First-principles data

Within rev-vdW-DF2//r²SCAN+rVV10, the reaction SiH2Cl2(g) + H* → SiH2Cl* + HCl(g) (exchange with a surface group; the two bonds swap partners) at a surface Ge atom on H-covered Ge(001)-2×1 (2.56 nm² cell) (remark: not checked against measurements) is found to have an adsorption energy of the reactant before it reacts (negative values mean binding) of -0.25 eV, a ΔE_rxn from the separated reactants to the separated products of 0.45 eV, a product-complex energy relative to the separated reactants (products adsorbed, not yet desorbed) of 0.26 eV and a desorption energy of the gaseous product of 0.19 eV. Within RPBE//r²SCAN+rVV10, the reaction O-Hf(NEtMe)2(OH)* + H2O → O-Hf(NEtMe)(OH)2* + HNEtMe (co-reactant's ligand exchange; following O-H* + Hf(NEtMe)4 → O-Hf(NEtMe)3* + HNEtMe and then O-Hf(NEtMe)3* + H2O → O-Hf(NEtMe)2(OH)* + HNEtMe; the grafted Hf is bonded to one O and one OH of the surface) on α-cristobalite SiO2(101) with 4.9 single Si-OH groups per nm² (1.63 nm² simulation cell) (remark: not checked against measurements) is found to have an adsorption energy of the reactant before it reacts (negative values mean binding) of -0.44 eV, a ΔE_rxn from the separated reactants to the separated products of -0.88 eV, a reaction energy at the most stable site found, from separated reactants to separated products of -1.18 eV, a product-complex energy relative to the separated reactants (products adsorbed, not yet desorbed) of -0.33 eV and a desorption energy of the gaseous product of -0.55 eV. The reaction Si2H6(g) → Si2H5* + H* (dissociative adsorption) at the two atoms of one dimer (bare Ge and bare Ge) on clean Si(001)-(2×1) capped with a single atomic layer of Ge (2.36 nm² simulation cell) was studied in r²SCAN+rVV10 (remark: not checked against measurements), where its adsorption energy of the reactant before it reacts (negative values mean binding) equals -0.57 eV and its reaction energy relative to the separated reactants equals -1.84 eV. The reaction N-H* + RuCp2 → N-Ru(C5H5)* + CpH (first ligand exchange) on β-Si3N4(0001) with 6.0 NH2 and 6.0 NH per nm² (1.50 nm² cell) was studied in HSE06-D3(BJ)//r²SCAN+rVV10 (remark: not checked against measurements), where its adsorption energy of the reactant before it reacts (negative values mean binding) equals -0.64 eV, its ΔE_rxn from the separated reactants to the separated products equals 2.71 eV, its reaction energy at the most stable site found, from separated reactants to separated products equals 2.05 eV, its product-complex energy relative to the separated reactants (products adsorbed, not yet desorbed) equals 1.59 eV and its desorption energy of the gaseous product equals 1.12 eV. Within r²SCAN+rVV10, the reaction O-H* + MgCp2 → O-Mg(C5H5)* + CpH (first ligand exchange) on hydroxylated β-Ga2O3(010) with a terminal-OH coverage of 5.8 per nm² and a bridging-OH coverage of 5.8 per nm² (1.37 nm² simulation cell) (remark: not checked against measurements) is found to have an adsorption energy of the reactant before it reacts (negative values mean binding) of -1.68 eV, a ΔE_rxn from the separated reactants to the separated products of -1.29 eV, a reaction energy at the most stable site found, from separated reactants to separated products of -1.88 eV, a product-complex energy relative to the separated reactants (products adsorbed, not yet desorbed) of -2.04 eV and a desorption energy of the gaseous product of 0.75 eV. Within HSE06-D3(BJ)//r²SCAN+rVV10, the etch step (*Si)2(*SiH)GeH + HCl(g) → (*Si)2GeHCl + *SiH2 (HCl breaking the Ge-Si dimer bond; Ge in place of the reacting Si atom) on H-terminated Si(100)-(2×1), one H per dimer atom (in-plane supercell area: 1.18 nm2) (remark: not checked against measurements) is found to have a ΔE_ads before reaction (negative if bound) of -0.18 eV and a reaction energy from the separated reactants to the product of -0.60 eV. Within r²SCAN+rVV10, the ligand transfer F* + HCl → Cl* + HF, which hands Cl to a top Zn atom (originally bonded to 4 F and 1 O) on F-terminated wurtzite ZnO(10-10) with 11.9 F/nm² (in-plane supercell area: 1.34 nm2) (remark: not checked against measurements; the surface is metastable, as it has a lower form) is found to have a ΔE_ads before reaction (negative if bound) of -0.43 eV, a ΔE_rxn (separated reactants → separated products) of -0.54 eV and a final-state energy before desorption, relative to the separated reactants of -0.59 eV. The reaction NH3(g) → NH2* + H* (dissociative adsorption) at two neighbouring atoms of a step's edge (bare Si and bare Si) on 4H-SiC(000-1) with bilayer-height steps and H termination away from the reaction site (2.62 nm² simulation cell) was studied in ωB97M-V//r²SCAN+rVV10 (remark: not checked against measurements; a structure isn't fully relaxed; its electronic state is in doubt), where its adsorption energy of the reactant before it reacts (negative values mean binding) equals -1.55 eV and its reaction energy relative to the separated reactants equals -4.00 eV.